First-principles data

formula & space group & theory & result \\
\hline
Na₅Eu₄Si₄O₁₆F & I4̄ & r2SCAN shifted to the HSE06 gap & refractive index at 589 nm (E ⊥ c) 1.75; refractive index nc at 589 nm 1.77 \\
NaBi₂US₆ & R3 & r2SCAN+rVV10 shifted to the HSE06 gap & refractive index at 589 nm (E ⊥ c) 3.13; refractive index nc at 589 nm 3.07 \\
C2H4N3O4PZn & Pca21 & r2SCAN+rVV10 shifted to the HSE06 gap & refractive index at 589 nm for light polarized along a 1.59; index of refraction for b-polarized light (589 nm) 1.70; refractive index nc at 589 nm 1.64 \\
SrP2 & P21/c & r2SCAN shifted to the HSE06 gap & refractive index at 589 nm normal to the bc plane 3.19; index of refraction for b-polarized light (589 nm) 3.46; refractive index nc at 589 nm 4.11 \\
Nd₂NiO₄ & Cmce & r2SCAN+U shifted to the HSE06 gap & refractive index at 589 nm for light polarized along a 2.11; index of refraction for b-polarized light (589 nm) 2.21; refractive index nc at 589 nm 2.16 \\
LiCu₂BP₂O₈(OH)₂ & P2₁2₁2₁ & r2SCAN shifted to the HSE06 gap & refractive index at 589 nm for light polarized along a 1.66; index of refraction for b-polarized light (589 nm) 1.68; refractive index nc at 589 nm 1.65 \\
Na₂Cd(SO₄)₂ (sodium cadmium sulfate) & C2/c & r2SCAN shifted to the HSE06 gap & n at 589 nm along the indicatrix axis 3° from the crystallographic c axis 1.60; refractive index at 589 nm nearly normal to the bc plane 1.62; index of refraction for b-polarized light (589 nm) 1.62 \\
Cu₃TaTe₃Se & R3m & r2SCAN+rVV10 shifted to the HSE06 gap & refractive index at 589 nm (E ⊥ c) 3.46; refractive index nc at 589 nm 3.33 \\
GdLuS₃ & Cmcm & r2SCAN shifted to the HSE06 gap & refractive index at 589 nm for light polarized along a 2.85; index of refraction for b-polarized light (589 nm) 2.76; refractive index nc at 589 nm 2.73 \\
LiMn₂Cr₃O₈ & R3m & r2SCAN+U shifted to the HSE06 gap & refractive index at 589 nm (E ⊥ c) 2.25; refractive index nc at 589 nm 2.35 \\
C11H12F6 & P-1 & r2SCAN+rVV10 shifted to the HSE06 gap & index of refraction at 589 nm along a principal axis tilted 45° from a 1.52; real part of the refractive index at 589 nm with the electric field 33° off the b axis 1.61; index of refraction at 589 nm along a principal axis tilted 49° from a 1.68 \\
SrLaAuTe₂S & Cmcm & r2SCAN+rVV10 shifted to the HSE06 gap & refractive index at 589 nm for light polarized along a 3.42; index of refraction for b-polarized light (589 nm) 3.63; refractive index nc at 589 nm 3.29 \\
MnGa₂Se₃S & P1 & r2SCAN shifted to the HSE06 gap & n at 589 nm along the indicatrix axis 13° from the crystallographic c axis 2.60; index of refraction at 589 nm along a principal axis tilted 22° from a 2.63; real part of the refractive index at 589 nm with the electric field 40° off the b axis 2.64 \\
Sn₂OF₂ & C2/m & r2SCAN+rVV10 shifted to the HSE06 gap & n (λ = 589 nm, E nearly ⊥ ab) 2.23; index of refraction for b-polarized light (589 nm) 2.28; index of refraction at 589 nm along a principal axis tilted 9° from a 2.28 \\
Ba₂AcNpO₆ & P2₁/c & r2SCAN shifted to the HSE06 gap & n at 589 nm along the indicatrix axis 56° from the crystallographic c axis 1.97; index of refraction for b-polarized light (589 nm) 1.99; index of refraction at 589 nm along a principal axis tilted 21° from a 1.99 \\
Ag₂HgCl₄ & I4̄2m & r2SCAN+rVV10 shifted to the HSE06 gap & refractive index at 589 nm (E ⊥ c) 2.01; refractive index nc at 589 nm 2.06 \\